Calculated properties

compound	space group	method	result
Ta₃Sb	P4/mmm, tetragonal	r2SCAN meta-GGA	Bader partial charge averaged over Ta sites 0.29 e; Bader partial charge averaged over Sb sites -0.88 e
KPuTe4	P4/nbm	r2SCAN+rVV10	Bader partial charge averaged over K sites 0.80 e; Bader partial charge averaged over Pu sites 1.56 e; Bader partial charge averaged over Te sites -0.59 e
C₁₁H₁₄N₂O₅	P2₁, monoclinic	r2SCAN+rVV10	Bader partial charge averaged over C sites 0.60 e; Bader partial charge averaged over H sites 0.13 e; Bader partial charge averaged over O sites -1.18 e; Bader partial charge averaged over N sites -1.32 e
Al₃ZnIr₄	Pmmm, orthorhombic	r2SCAN meta-GGA	Bader partial charge averaged over Ir sites -1.87 e; Bader partial charge averaged over Zn sites 0.63 e; Bader partial charge averaged over Al sites 2.28 e
Ru5AlGe4	P4/mmm	r2SCAN meta-GGA	Bader partial charge averaged over Ru sites -0.72 e; Bader partial charge averaged over Al sites 2.05 e; Bader partial charge averaged over Ge sites 0.39 e
InF3	Pnma	r2SCAN meta-GGA	Bader partial charge averaged over In sites 2.25 e; Bader partial charge averaged over F sites -0.75 e
VKOBr₄	C2, monoclinic	r2SCAN+rVV10	Bader partial charge averaged over K sites 0.84 e; Bader partial charge averaged over V sites 1.95 e; Bader partial charge averaged over O sites -0.78 e; Bader partial charge averaged over Br sites -0.50 e
Zn₄Cu₄Ca₃	Immm, orthorhombic	r2SCAN meta-GGA	Bader partial charge averaged over Ca sites 1.40 e; Bader partial charge averaged over Cu sites -0.72 e; Bader partial charge averaged over Zn sites -0.32 e
Zn₅Ba₂Ge	Cmcm, orthorhombic	r2SCAN meta-GGA	Bader partial charge averaged over Ba sites 1.18 e; Bader partial charge averaged over Zn sites -0.25 e; Bader partial charge averaged over Ge sites -1.08 e
C15H8BrNS2	P-1	r2SCAN+rVV10	Bader partial charge averaged over C sites 0.02 e; Bader partial charge averaged over H sites 0.06 e; Bader partial charge averaged over N sites -1.27 e; Bader partial charge averaged over S sites 0.28 e; Bader partial charge averaged over Br sites -0.09 e
Cs2KMoBr6	Fm-3m	r2SCAN+U+rVV10	Bader partial charge averaged over Cs sites 0.88 e; Bader partial charge averaged over K sites 0.82 e; Bader partial charge averaged over Mo sites 1.57 e; Bader partial charge averaged over Br sites -0.69 e
Ag2UO2F4	C2/m	r2SCAN meta-GGA	Bader partial charge averaged over Ag sites 0.82 e; Bader partial charge averaged over U sites 3.15 e; Bader partial charge averaged over O sites -0.96 e; Bader partial charge averaged over F sites -0.72 e
Ru₃Hf₂Sc	P4/mmm, tetragonal	r2SCAN meta-GGA	Bader partial charge averaged over Sc sites 1.52 e; Bader partial charge averaged over Hf sites 1.56 e; Bader partial charge averaged over Ru sites -1.55 e
ZnInGaSe3S	P1	r2SCAN+rVV10	Bader partial charge averaged over Zn sites 0.84 e; Bader partial charge averaged over In sites 1.19 e; Bader partial charge averaged over Ga sites 1.13 e; Bader partial charge averaged over Se sites -0.75 e; Bader partial charge averaged over S sites -0.91 e
Ir₅Y₂B₂	R3̄m, rhombohedral	r2SCAN meta-GGA	Bader partial charge averaged over Y sites 1.77 e; Bader partial charge averaged over Ir sites -0.75 e; Bader partial charge averaged over B sites 0.11 e
GaPtCa	Pnma, orthorhombic	r2SCAN meta-GGA	Bader partial charge averaged over Ca sites 1.39 e; Bader partial charge averaged over Pt sites -1.61 e; Bader partial charge averaged over Ga sites 0.22 e
Zn₇Pd₂Y₃	R3̄m, rhombohedral	r2SCAN meta-GGA	Bader partial charge averaged over Y sites 1.56 e; Bader partial charge averaged over Pd sites -0.84 e; Bader partial charge averaged over Zn sites -0.43 e
Pt₂LaGe₂	P2₁/c, monoclinic	r2SCAN meta-GGA	Bader partial charge averaged over La sites 1.66 e; Bader partial charge averaged over Pt sites -1.10 e; Bader partial charge averaged over Ge sites 0.27 e
Zn₂CuRh₃Mg₃	P6̄2m, hexagonal	r2SCAN meta-GGA	Bader partial charge averaged over Mg sites 1.58 e; Bader partial charge averaged over Rh sites -1.22 e; Bader partial charge averaged over Cu sites -0.95 e; Bader partial charge averaged over Zn sites -0.07 e
NbTiYO₆	P2₁/c, monoclinic	r2SCAN meta-GGA	Bader partial charge averaged over Y sites 2.30 e; Bader partial charge averaged over Ti sites 2.33 e; Bader partial charge averaged over Nb sites 2.86 e; Bader partial charge averaged over O sites -1.25 e
Sn₃Ta₂Ti₄C₃	C2/c, monoclinic	r2SCAN meta-GGA	Bader partial charge averaged over Ti sites 1.48 e; Bader partial charge averaged over Ta sites 1.36 e; Bader partial charge averaged over Sn sites -0.82 e; Bader partial charge averaged over C sites -2.06 e
Re₂SrBa₂N₆	C2/m, monoclinic	r2SCAN meta-GGA	Bader partial charge averaged over Ba sites 1.54 e; Bader partial charge averaged over Sr sites 1.59 e; Bader partial charge averaged over Re sites 1.71 e; Bader partial charge averaged over N sites -1.35 e
MgAs2Se4	R-3m	r2SCAN+rVV10	Bader partial charge averaged over Mg sites 1.66 e; Bader partial charge averaged over As sites 0.66 e; Bader partial charge averaged over Se sites -0.75 e
Nb₃Zr₂Si₄	P2₁/c, monoclinic	r2SCAN meta-GGA	Bader partial charge averaged over Zr sites 1.45 e; Bader partial charge averaged over Nb sites 0.77 e; Bader partial charge averaged over Si sites -1.30 e